DFT results

With a dielectric-dependent hybrid+SOC, we obtain for the β-Al1.5In0.25Ga0.25O3–β-Al0.75In0.25GaO3 heterointerface grown on β-Ga2O3(010) a barrier height for electrons going from the first layer to the second layer of -0.465 eV, a theoretical bandgap of the first layer of 6.176 eV and a theoretical bandgap of the second layer of 5.541 eV.